First-principles data

r²SCAN + one-dimensional multiphonon theory with HSE06 coupling run on elemental silicon-I, substitutional nickel (NiSi), spin-polarized, total moment 1 μB at charge state +1 and 0 μB at charge state 0 (remark: the spin is unsure; near or past the s-wave limit, so it only shows fast capture; such values missed their lab check badly, and real capture can be far faster) finished: direct multiphonon capture cross-section at 300 K (hole capture at charge 0) = 7.3e-14 cm²
ωB97M-V/SMD//B3LYP-D4 run on second intermediate in the aqueous cleavage of the Ge-Ge bond of GeH(OH)2-GeH3 (a cluster model of germanium) by F⁻, 3 further explicit waters, etchant at 1 mol/L, associative path; at this point: with the bond broken and a new group on the center finished: intrinsic atomic orbital charge on the central Ge = 1.54 e, intrinsic atomic orbital charge on the leaving Ge = -0.37 e, Ge-F Wiberg bond order (new bond) = 0.58